First-principles data

rev-vdW-DF2 run on COOH on O-precovered Ru(0001) (11.8 O/nm²), supercell area of 1.02 nm² finished: shortest bond from adsorbate O to surface Ru = 2.12 Å, shortest bond from adsorbate C to surface Ru = 2.08 Å, longest O-C bond length within the adsorbate = 1.31 Å, O-H bond length within the adsorbate = 0.99 Å